Computed values

## Fm-3m K2O(110) on I4/mmm Ca4As2O(001), fit 2
r2SCAN+rVV10 results
work of separation (WoS): 0.991 J/m2
minimum interfacial distance: 2.12 Å
interface dipole potential: -2.76 eV

## Zr (0001)/BAs (111)A, lattice match 3
r2SCAN+rVV10 results
remark: this method failed a lab check: work of separation
work of separation (WoS): 3.76 J/m2

## TaAs2 (10-1)/hexagonal CuI (10-10)
r2SCAN+rVV10 results
remark: this method failed a lab check: work of separation
work of separation (WoS): 0.625 J/m2

## ZnSe (110)/LiZnP (110)
r2SCAN+rVV10 results
work of separation (WoS): 1.30 J/m2
minimum interfacial distance: 2.37 Å
interface dipole potential: 0.800 eV